Simulation summary

AgCd2InSe4 (No. 121), (001) surface, outermost layer a half layer of Cd, subsurface 2 Se | r2SCAN+rVV10 | tensile surface stress averaged over directions: 0.2 N/m
BaCaCoN2 (No. 12), (001) surface, outermost layer Ba, subsurface N | r²SCAN (remark: The ionisation energy lies outside the usual range, so it may be wrong) | tensile surface stress averaged over directions: 1.1 N/m
TaNi4Pd (F-43m), (110) surface, ending in half a plane of Ni over TaNi2Pd | r²SCAN | tensile surface stress averaged over directions: 2.1 N/m
Ta4SiC2 (No. 63), (001) surface, outermost layer a half layer of TaSi, subsurface Ta | r²SCAN | tensile surface stress averaged over directions: 2.8 N/m